DFT results

SeS (P1), -1.5% biaxial strain in the (010) plane / MVS / calculated lowest direct band-gap energy E_dir 2.598 eV
cubic AlTaO₄ (aluminum tantalate) (F4̄3m) / PBEsol+U / calculated lowest direct band-gap energy E_dir 5.053 eV
ilmenite-type ZnTiO3 (R-3) / vdW-DF-cx / calculated lowest direct band-gap energy E_dir 3.157 eV; vs experiment: band gap = 3.1 eV
tetragonal Ga₄NAs₂Sb (I4̄2m), at 0.5 GPa / WC / calculated lowest direct band-gap energy E_dir 0.230 eV
Cs2GeF2Cl4 (I4/mmm) / DD-PBE0 / calculated lowest direct band-gap energy E_dir 6.736 eV
rhombohedral Na₂SiTeO₆ (R3) / r2SCAN+rVV10 / calculated lowest direct band-gap energy E_dir 4.295 eV
cubic BiAgCaBa (F4̄3m) / LC-ωPBE / calculated lowest direct band-gap energy E_dir 3.219 eV
cubic Al₂RuZr (F4̄3m) / GW (G₀W₀@r2SCAN) / calculated lowest direct band-gap energy E_dir 0.281 eV